Crystal & Space group & Functional & Result \\
\hline
Sr4TeSe3 & P2/c & r2SCAN+rVV10 & rms displacement of Sr along the a axis at 298 K 0.101 angstrom; rms displacement u_rms of Sr along [010] at T = 298 K 0.101 angstrom; root-mean-square displacement of strontium along the c axis at 298 K 0.101 angstrom; rms displacement of Te along the a axis at 298 K 0.097 angstrom; rms displacement u_rms of Te along [010] at T = 298 K 0.096 angstrom; root-mean-square displacement of tellurium along the c axis at 298 K 0.097 angstrom \\
ScNb3(PO4)6 & R3 & r2SCAN meta-GGA & root-mean-square displacement of oxygen along the c axis at 298 K 0.117 angstrom; root-mean-square displacement of oxygen perpendicular to the c axis at 298 K 0.112 angstrom \\
CsHf2(PO4)3 & R-3c & r2SCAN meta-GGA & root-mean-square displacement of cesium along the c axis at 298 K 0.078 angstrom; root-mean-square displacement of cesium perpendicular to the c axis at 298 K 0.163 angstrom; root-mean-square displacement of hafnium along the c axis at 298 K 0.057 angstrom; root-mean-square displacement of hafnium perpendicular to the c axis at 298 K 0.065 angstrom; root-mean-square displacement of phosphorus along the c axis at 298 K 0.063 angstrom; root-mean-square displacement of phosphorus perpendicular to the c axis at 298 K 0.069 angstrom \\
Ba2MgP2 & Cmc21 & r2SCAN+rVV10 & rms displacement of P along the a axis at 298 K 0.092 angstrom; rms displacement u_rms of P along [010] at T = 298 K 0.102 angstrom; root-mean-square displacement of phosphorus along the c axis at 298 K 0.103 angstrom \\